Computed values

formula	case	method	ground-state QTAIM charge of F [e]	q_Bader(F) with the core hole (hole charge included) [e]
β-phase Si3N4(0001) with F and NH densities of 6.0 and 6.0 per nm²	surface F atom (bonded to Si, and to Hf of the adsorbate; 0.1 Å below the adsorbate-free surface's top heavy atom) beside intact adsorbed HfF4, surface coverage 0.67 nm⁻²	r2SCAN on r2SCAN+rVV10 geometries	-0.86	-0.07